At the rev-vdW-DF2//r2SCAN+rVV10 level, the reaction Ru(acac)2(CO)2 → Ru(acac)2(CO)* + CO (Ru(acac)2(CO)2 = bis(acetylacetonato)dicarbonylruthenium) at a full inhibitor layer of bis(dimethylamino)dimethylsilane (bound by SiMe2(NMe2)2 + H* → SiC4H12N* + C2H7N; 2.1 per nm²) on amorphous SiO$_{2}$ with 4.1×10¹⁴ OH/cm² (1.45 nm² of surface per supercell) (remark: not checked against measurements; one patch of a glass that a learned potential made; the slab has a lower form) shows a transition-state energy (relative to the separated reactants) of 1.76 eV, an activation barrier (from the adsorbed state) of 2.50 eV, a shift of the transition-state energy by the inhibitor (inhibited less uninhibited surface, each at its best site) of 0.85 eV, a reaction energy (from the separated reactants to the adsorbed products) of 1.65 eV and a reaction energy (from the separated reactants to the separated products) of 1.57 eV.

According to LDA on r2SCAN+rVV10 geometries, substitutional H_O defect at the (100) 180° domain wall of Pca2_1 Hf$_{0.5}$Zr$_{0.5}$O$_{2}$ (with the tetragonal pattern reversed and the polar layers in register, cations ordered in planes that alternate along c, charge +1, defect at (0.25, 0.75, 0.25) of the non-polar parent's cell, 3-fold O site, one defect per 51 Å² of wall) (remark: not checked against measurements; the two domains differ here, though by symmetry they shouldn't; the wall doesn't stay at some places; the wall slides freely from some places; uncorrected for its images' field, which can attract the wall) has a binding energy to the wall (positive if they attract) of 0.305 eV.

At the RPBE//rev-vdW-DF2 level, CH$_{3}$O/IrAl(110), Al/Ir-terminated surface (slab area 1.02 × 10⁻¹⁴ cm² per cell) (remark: not checked against measurements; the surface itself rearranges; at best metastable in rev-vdW-DF2; may be far too high, as forms that rebuild the surface were set aside) shows a mean formation energy per adsorbate (12.7 per nm², against CH4(g), H2O(g) and H2(g)) of 2.08 eV.

According to RPBE + dilute-defect thermodynamics, Al on Cu's site in Cu3Al in Pmmn (site of multiplicity 4 and symmetry m.., with the a axis shorter than b) (remark: not checked against measurements) has an effective (Arrhenius) formation energy at 300 °C (stoichiometric crystal) of 0.32 eV, an effective (Arrhenius) formation energy at 300 °C (0.2 at.% excess Al) of 0.06 eV and an effective (Arrhenius) formation energy at 300 °C (0.2 at.% excess Cu) of 0.57 eV.

At the RPBE on rescaled r2SCAN geometries level, a free-standing [111] nanowire (d = 1.07 nm) of NiAl in Pm$\bar{3}$m (38 atoms/cell, cell formula Al$_{19}$Ni$_{19}$, 300 K, I ∥ wire axis) (remark: not checked against measurements) shows a ballistic conductance (Fermi level shifted by -0.2 eV) of 9.38 G₀, a ballistic conductance (Fermi level shifted by -0.1 eV) of 11.4 G₀, a ballistic conductance (Fermi level shifted by +0.1 eV) of 9.84 G₀ and a ballistic conductance (Fermi level shifted by +0.2 eV) of 12.5 G₀.

At the B2GP-PLYP-D3(BJ)//ωB97X-D3(BJ) level, gaseous TiBr4 (name: titanium tetrabromide) shows a vertical ionization energy of 10.49 eV.

At the r2SCAN on r2SCAN+rVV10 geometries level, a slab model of the antipolar orthorhombic Pbca Hf$_{0.5}$Zr$_{0.5}$O$_{2}$ (210) surface (free-standing, 7 cation layers) (indices based on a 10.0 × 5.2 × 5.1 Å unit cell, layered Hf/Zr ordering, bare surfaces) (remark: not checked against measurements) shows a surface energy (mean of both faces) of 1.8 J/m2, an energy relative to the bulk monoclinic (P21/c) phase of 624.0 meV per cation, an energy of the crystal that it was cut from relative to the bulk monoclinic (P21/c) phase of 41.3 meV per cation and a magnitude of the difference between its faces' vacuum levels of 0.25 eV.

At the r2SCAN+rVV10//rev-vdW-DF2 level, the bimolecular step Ti(N(CH$_{3}$)$_{2}$)2Cl$_{2}$(ad) + Al(CH$_{3}$)$_{3}$(ad) → Ti(N(CH$_{3}$)$_{2}$)2Cl(ad) + Al(CH$_{3}$)$_{3}$Cl(ad) on the Al-terminated Al$_{3}$Ti(110) slab (remark: this method puts whole depositions too far uphill) shows a reaction energy (each species adsorbed separately) of 0.53 eV.

According to DFT (LDA), a rutile cell of 8 TiO$_{2}$ formula units with 2 Ti replaced with Al and 1 O atom removed (most stable configuration found, (101)-oriented film at 50% of the strain needed to lattice-match SnO$_{2}$, P1 symmetry, axes of the ideal rutile cell) (remark: the same calculation in PBEsol on the r2SCAN+rVV10 structure missed its lab check) has an optical permittivity along a of 5.41, an optical permittivity along b of 5.44 and an optical permittivity along c of 6.49.

At the B3LYP-D4/C-PCM level, the third transition state in the aqueous cleavage of the Si-N bond of Si(OH)3-NH2 (a cluster model of silicon nitride) by water (6 further explicit waters, in pure water, associative path; at this point: 2 H transfers) shows a Si-N distance (bond to the leaving group) of 1.948 Å and a magnitude of the imaginary frequency of 777 cm-1.

At the DFT-r2SCAN level, a Mg dopant on a Ga site paired with H in an interstitial position in beta-Ga$_{2}$O$_{3}$ in C2/m (charge 0, at a 6-fold site of Ga, C1 symmetry, local vibrational mode: the 2nd highest of 2, a bend or wag of H across its bond to O) shows an isotope shift of the harmonic wavenumber (D in place of the defect's H) of -305.6 cm-1, a harmonic H/D wavenumber ratio (D in place of the defect's H) of 1.366 and an isotope shift of the harmonic wavenumber (¹⁸O in place of ¹⁶O at an O 0.98 Å from the defect's H) of -2.3 cm-1.

According to scalar-relativistic PBE0, an isolated pair of neutral Zn and Pb atoms (lowest electronic state found, head-on collision, by centre-of-mass energy) (remark: not checked against measurements; lacks spin-orbit coupling, which matters here) has a distance of closest approach (at 1 eV) of 2.089 Å, a distance of closest approach (at 3 eV) of 1.925 Å, a distance of closest approach (at 10 eV) of 1.680 Å, a distance of closest approach (at 30 eV) of 1.431 Å and a distance of closest approach (at 100 eV) of 1.160 Å.

According to DFT-r2SCAN, an In atom (neighbours O at 2.06, 2.11, 2.14, 2.16 and 2.22 Å; nearest metal In at 2.95 Å; 2.22 Å from the defect) at an O vacancy (charge +1; the missing O was bonded to 2 In and 2 Ga; nearest metals Ga at 1.8 Å, In at 2.1 Å, In at 2.2 Å, Ga at 2.5 Å and Ga at 3.8 Å) in amorphous indium gallium oxide with an atomic In:Ga ratio of 1:2 (remark: not checked against measurements; a learned potential made the glass; this method's Ga and In couplings were 30 to 70% too small in two measured radicals; the isotropic part lacks core polarization; this form is never the stable one in HSE06) has an isotropic ¹¹⁵In hyperfine coupling of 101 MHz, a principal ¹¹⁵In hyperfine value (smallest in size) of 91.0 MHz, a principal ¹¹⁵In hyperfine value (middle in size) of 92.0 MHz and a principal ¹¹⁵In hyperfine value (largest in size) of 120 MHz.

According to r2SCAN+rVV10, P42/nmc-phase Hf$_{0.5}$Zr$_{0.5}$O$_{2}$ whose cation sites are 3.12% Ba and whose O sites are 1.56% vacant, the vacancies compensating the dopant (epitaxial constraint: polar phase (111), biaxial strain -3%, orientation of lowest energy for this phase, 1 SQS, Zr$_{16}$Hf$_{15}$BaO$_{63}$) (remark: this method missed its lab check; the tetragonal cell is distorted, and is tetragonal only on average) has a mean static permittivity (at fixed strain) of 28.9, a static permittivity normal to the film (at fixed strain, with its fourfold axis at about 55° to the film's normal) of 34.5, a lowest principal static permittivity (at fixed strain) of 17.4, a middle principal static permittivity (at fixed strain) of 28.7 and a highest principal static permittivity (at fixed strain) of 40.7.

At the RPBE//rev-vdW-DF2 level, the reaction SiClCH2CHCH2* → CH2CHCH2* + SiCl* on Ni-terminated δ-Ni2Si(100) (axes b < a < c) (remark: the surface itself rearranges) shows an activation barrier from the adsorbed reactant of 0.63 eV.

According to rev-vdW-DF2//r2SCAN+rVV10, an inhibitor layer of pyrrole (bound by pyrrole → C4H4N* + H*, opening a bond of the surface) on amorphous Si$_{3}$N$_{4}$ surface with 4.3 NH$_{2}$ nm⁻² and 4.3 NH nm⁻² (1.16 nm² of surface per supercell) (remark: r2SCAN+rVV10 missed its lab check on layers' densities and losses; one more molecule would fit; one patch of a glass that a learned potential made; sensitive to the site; the slab has a lower form; this layer may not form) has a saturation coverage (until sites run out or further molecules gain over 1.4 eV less than the first) of 1.7 molecules per nm².